Crystal & Space group & Case & Method & Remark & Result \\
\hline
K-Mg-Cd-Sn compound K4MgCdSn2 & P-6m2 & (11-20) slab, 5.2 Å thick & r2SCAN & - & calculated minimum direct band gap 0.478 eV \\
Ti-Ag-In compound TiAgIn & P6_3/mmc & (11-20) slab, 4.6 Å thick & r2SCAN & - & work function 4.35 eV \\
GaAl2BP4 & Amm2 & Zn dopant on an Al site, 1/8 substitution & LDA & - & calculated maximum gap around the Fermi energy 0.795 eV; calculated HOMO-LUMO energy gap ΔEHL 0.000 eV \\
Fe-Co-Pd-Pt compound Fe2Co4Pd3Pt3 & Cm & - & PBEsol & - & average bond length from Pd to its 12 closest atoms 2.682 angstrom; average bond length from Pt to its 12 closest atoms 2.680 angstrom \\
scandium indium zinc selenide ScInZnSe3 & P2_1/m & - & TPSS & doubtful: it includes the strain energy of another functional's geometry & ΔHf -1.01 eV per atom \\
Mg2Pb5S5Se2 & Cm & neutral Se vacancy (next to 6 Mg), 42-atom supercell, referenced to the pure elements & AM05 & doubtful: it includes the strain energy of another functional's geometry & E_form 3.35 eV \\
ScZn2Ge & P4/mmm & neutral Sc vacancy, 32-atom cell, from the pure elements & r2SCAN & doubtful & E_form 2.73 eV \\
Ge3Si13 & C2 & neutral Si vacancy (site 4 of 7), in the germanium-rich limit, using a cell of 48 atoms & PBEsol & - & E_form 3.44 eV \\
TiSiSb & - & (100) film, about 9 Å thick (on the ordered crystal's own axes) & HSE06 & - & work function 4.32 eV \\
C14 Laves phase UNi2(10-10) surface & - & 4.2 Å thick & r2SCAN & doubtful: it includes the strain energy of another functional's geometry & E_surf 1.87 J/m^2 \\
Pd-In-Bi compound Pd8In2Bi & Cmmm & Sn dopant on an In site, 1/6 substitution & HSE06 & - & DOS near EF (about ±0.4 eV) 0.203 states/eV per atom \\
Hf-Cr-Pt compound HfCrPt6 & P4/mmm & neutral antisite Cr on the Pt sublattice (next to 4 Hf and 8 Pt), 32-atom supercell, referenced to the pure elements & HSE06 & doubtful: it includes the strain energy of another functional's geometry & E_form 0.87 eV \\
magnesium zinc oxide MgZnO2 & I4_1/amd & (001) slab, 10.6 Å thick & PBEsol+D3(BJ) & - & ionization energy 4.51 eV \\
Cd2Zn3S2Se3 & Imm2 & - & r2SCAN+SOC & - & CBM effective mass 0.13 m_e \\
beta-Ge3N4 & P63/m & Ni substituting for Ge, 1 in 18 & SOGGA & doubtful: it includes the strain energy of another functional's geometry & substitutional energy 4.18 eV \\
Ba-Sr-Ir compound Ba3SrIr4 & Pm & - & BEEF-vdW & - & ΔHf -0.27 eV per atom \\
Ta4AlC3 MAX phase & - & W dopant on a Ta site (3-fold site), 3.12% W doping & PBEsol & - & DOS near EF (about ±0.4 eV) 0.323 states/eV per atom \\
Fe6BSiGe & P-6 & - & SevenNet-0 (machine-learned potential) & - & cell volume per atom 10.9 Å³ per atom \\
NiOsAl4B4 & P4/m & - & PET-OMat-S (machine-learned potential) & - & bulk modulus B0 203 GPa \\
B2 CaPd & - & neutral interstitial N atom, in the calcium-rich limit, using a cell of 32 atoms & r2SCAN+SOC & doubtful: it includes the strain energy of another functional's geometry & E_form -0.33 eV \\
NbCo2Ga & Fm-3m & (110) surface, 6.2 Å film & PBEsol & - & mean nearest-neighbour (NN) spacing 2.457 angstrom; extent of the slab's atomic coordinates along the surface normal 4.306 angstrom; closest atom–atom distance 2.404 angstrom \\
UCu2As2 & P-3m1 & neutral Cu vacancy, 30-atom cell & r2SCAN & - & DOS near EF (about ±0.4 eV) 0.640 states/eV per atom; spin polarisation in the vicinity of the Fermi level 62.47 %; cell spin magnetic moment 11.21 μ_B; maximum atom-resolved spin moment 2.052 μ_B \\
Ti-Co-Pt compound Ti2Co3Pt3 & R-3m & - & LDA (VWN) & - & DOS near EF (about ±0.4 eV) 0.824 states/eV per atom; spin polarisation in the vicinity of the Fermi level -51.59 %; maximum atom-resolved spin moment 1.053 μ_B \\
PdTa2Te6 & C2/m & sheet, 2 layers & optPBE-vdW & - & DOS near EF (about ±0.2 eV) 0.290 states/eV per atom \\